Simulation summary

harmonic transition-state theory on RPBE//rev-vdW-DF2 gives the dissociation of adsorbed HCHO into HCO* and H* on Ru(0001) carrying 0.6 p-cymene per nm² (1.59 nm² cell, cymene: p-cymene) (remark: any barrier to entering the layer is left out) a log10 of the reactive sticking coefficient at 300 °C, neglecting site blocking by the layer of -0.3.